Relaxed structures from a DFT study of the reaction AlCl3(g) → AlCl2* + Cl* (dissociative adsorption; AlCl2 goes to the N rest atom and Cl to the Al adatom) at an adatom and the nearest rest atom (bare Al and bare N) on clean AlN(000-1)-2×2 with Al adatoms

They can include metastable forms, forms that only their symmetry keeps from distorting, and reference structures, such as a clean host or a free molecule. Many lattices were held, and may come from another functional. Learned potentials proposed many of the starting structures, and made any amorphous part.

A slab (52 Al, 3 Cl, 18 H and 51 N atoms), relaxed in r2SCAN+rVV10 with the first 45 atoms held:
124
Lattice="10.7519 0 0 -5.3759 9.3114 0 0 0 27.5" pbc="T T F"
H 0.842 0.057 6
H 2.317 0.795 6
H 7.594 2.252 6
H 6.218 3.161 6
H 7.692 3.899 6
H 2.218 5.356 6
H 0.842 6.265 6
H 2.317 7.003 6
H -3.158 8.459 6
N 1.792 0 6.337
N 7.168 3.104 6.337
N 1.792 6.208 6.337
H 7.168 0 6.707
H -0.896 1.552 6.707
H 4.48 1.552 6.707
H 1.792 3.104 6.707
H -0.896 4.656 6.707
H 4.48 4.656 6.707
H -3.584 6.208 6.707
H -0.896 7.76 6.707
H 4.48 7.76 6.707
Al 1.792 0 8.287
Al 7.168 0 8.287
Al -0.896 1.552 8.287
Al 4.48 1.552 8.287
Al 1.792 3.104 8.287
Al 7.168 3.104 8.287
Al -0.896 4.656 8.287
Al 4.48 4.656 8.287
Al -3.584 6.208 8.287
Al 1.792 6.208 8.287
Al -0.896 7.76 8.287
Al 4.48 7.76 8.287
N 3.584 0 8.875
N 8.96 0 8.875
N 0.896 1.552 8.875
N 6.272 1.552 8.875
N -1.792 3.104 8.875
N 3.584 3.104 8.875
N 0.896 4.656 8.875
N 6.272 4.656 8.875
N -1.792 6.208 8.875
N 3.584 6.208 8.875
N -4.48 7.76 8.875
N 0.896 7.76 8.875
Al 3.58 3.112 10.748
Al 0.901 7.751 10.743
Al 8.966 -0.001 10.754
Al 0.894 1.554 10.754
Al 6.281 1.559 10.754
Al -1.789 3.107 10.769
Al 0.898 4.65 10.774
Al 6.272 4.659 10.754
Al -1.794 6.202 10.754
Al 3.588 6.204 10.774
Al 6.268 7.758 10.769
Al -1.802 9.307 10.754
N 4.479 1.553 11.316
N 1.778 0.01 11.374
N -0.887 1.552 11.39
N 1.793 3.086 11.399
N 7.166 3.121 11.374
N 4.494 4.646 11.399
N -0.896 4.659 11.374
N 1.79 6.211 11.368
N 7.164 6.2 11.39
N -0.885 7.759 11.36
N 4.478 7.761 11.374
N 1.787 9.302 11.36
Al 4.472 1.565 13.157
Al 1.804 6.187 13.246
Al -0.88 7.754 13.228
Al 1.788 9.295 13.228
Al 1.745 0.018 13.25
Al -0.894 1.557 13.282
Al 1.789 3.074 13.299
Al 7.175 3.153 13.25
Al 4.507 4.644 13.299
Al -0.888 4.662 13.261
Al 7.163 6.209 13.282
Al 4.47 7.756 13.261
N 3.578 0.014 13.745
N 6.263 1.565 13.745
N 8.954 3.104 13.832
N 0.911 4.643 13.816
N 3.587 6.188 13.816
N -4.477 7.765 13.832
N 8.926 0.013 13.855
N 3.608 3.063 13.878
N -1.786 6.243 13.855
N 0.904 7.745 13.935
N 0.873 1.546 14.031
N 6.288 4.673 14.032
Al 3.526 0.098 15.546
Al 6.217 1.651 15.546
Al -1.76 3.2 15.703
Al 0.837 4.625 15.691
Al -1.735 6.144 15.725
Al 3.64 6.243 15.691
Al 6.172 7.78 15.703
Al 3.611 9.231 15.725
Al 3.627 3.029 15.761
Al 0.97 7.631 15.833
Al 0.868 1.577 16.049
Al 6.264 4.693 16.049
N -0.878 4.67 16.224
N 4.459 7.751 16.224
N 4.537 1.454 16.33
N 7.205 3.013 16.396
N 1.868 3.191 16.442
N 4.366 4.634 16.443
N 1.869 6.074 16.382
N -3.524 9.234 16.396
N 7.034 0.101 16.454
N 9.637 1.544 16.498
N -3.468 6.393 16.498
N -0.917 7.926 16.454
Al 7.96 1.596 17.394
Al -2.674 7.872 17.394
Al 5.284 0.159 17.484
Al 2.679 4.669 17.465
Cl 6.669 1.184 19.202
Cl -1.672 8.786 19.201
Cl 2.654 4.699 19.563

A slab (52 Al, 3 Cl, 18 H and 51 N atoms), relaxed in r2SCAN+rVV10 with the first 45 atoms held:
124
Lattice="10.7519 0 0 -5.3759 9.3114 0 0 0 27.5" pbc="T T F"
H 0.842 0.057 6
H 2.317 0.795 6
H 7.594 2.252 6
H 6.218 3.161 6
H 7.692 3.899 6
H 2.218 5.356 6
H 0.842 6.265 6
H 2.317 7.003 6
H -3.158 8.459 6
N 1.792 0 6.337
N 7.168 3.104 6.337
N 1.792 6.208 6.337
H 7.168 0 6.707
H -0.896 1.552 6.707
H 4.48 1.552 6.707
H 1.792 3.104 6.707
H -0.896 4.656 6.707
H 4.48 4.656 6.707
H -3.584 6.208 6.707
H -0.896 7.76 6.707
H 4.48 7.76 6.707
Al 1.792 0 8.287
Al 7.168 0 8.287
Al -0.896 1.552 8.287
Al 4.48 1.552 8.287
Al 1.792 3.104 8.287
Al 7.168 3.104 8.287
Al -0.896 4.656 8.287
Al 4.48 4.656 8.287
Al -3.584 6.208 8.287
Al 1.792 6.208 8.287
Al -0.896 7.76 8.287
Al 4.48 7.76 8.287
N 3.584 0 8.875
N 8.96 0 8.875
N 0.896 1.552 8.875
N 6.272 1.552 8.875
N -1.792 3.104 8.875
N 3.584 3.104 8.875
N 0.896 4.656 8.875
N 6.272 4.656 8.875
N -1.792 6.208 8.875
N 3.584 6.208 8.875
N -4.48 7.76 8.875
N 0.896 7.76 8.875
Al 3.58 3.112 10.746
Al 0.896 1.55 10.751
Al 6.283 1.553 10.755
Al -1.793 3.105 10.768
Al 0.896 4.658 10.768
Al 6.274 4.655 10.751
Al -1.791 6.206 10.759
Al 3.582 6.209 10.768
Al -4.48 7.761 10.768
Al 0.898 7.757 10.751
Al -1.798 9.303 10.755
Al 3.586 9.31 10.759
N 4.481 1.551 11.312
N 1.788 0.011 11.385
N -0.884 1.553 11.377
N 1.787 3.093 11.381
N 7.161 3.113 11.385
N -0.895 4.655 11.364
N 4.492 4.655 11.381
N 1.786 6.218 11.381
N 7.161 6.198 11.376
N -0.884 7.763 11.381
N 4.481 7.758 11.365
N 1.783 9.303 11.382
Al 4.48 1.552 13.15
Al -0.896 4.656 13.246
Al 4.48 7.76 13.247
Al 1.772 0.019 13.27
Al -0.89 1.553 13.263
Al 1.771 3.086 13.266
Al 7.162 3.131 13.27
Al 4.506 4.665 13.266
Al 1.788 6.214 13.267
Al 7.165 6.203 13.263
Al -0.87 7.752 13.267
Al 1.786 9.286 13.268
N 3.6 0.028 13.8
N 8.952 0.01 13.823
N 6.239 1.552 13.801
N 3.6 3.076 13.798
N 8.952 3.095 13.823
N 0.908 4.654 13.823
N -1.796 6.22 13.822
N 3.58 6.196 13.823
N -4.468 7.762 13.823
N 0.882 1.552 14.01
N 6.279 4.669 14.01
N 0.903 7.749 14.012
Al 3.61 0.045 15.623
Al 6.22 1.553 15.623
Al 3.609 3.06 15.62
Al -1.756 3.188 15.692
Al 0.805 4.646 15.692
Al -1.739 6.136 15.692
Al 3.638 6.281 15.692
Al 6.182 7.77 15.692
Al 3.62 9.229 15.693
Al 0.868 1.553 16.001
Al 6.285 4.68 16.001
Al 0.909 7.736 16.003
N -0.897 4.657 16.228
N 4.48 7.76 16.228
N 7.199 0.11 16.394
N 4.479 1.553 16.379
N 7.199 2.996 16.392
N 1.87 3.186 16.391
N 4.37 4.629 16.392
N -1.006 7.788 16.394
N -3.506 9.231 16.391
N 9.688 1.553 16.478
N 1.875 6.063 16.478
N -3.5 6.354 16.478
Al 7.985 1.553 17.331
Al 2.727 4.588 17.33
Al -2.649 7.83 17.332
Al 4.476 1.557 18.191
Cl 6.48 1.554 19.245
Cl 3.472 3.293 19.245
Cl -1.907 9.13 19.244
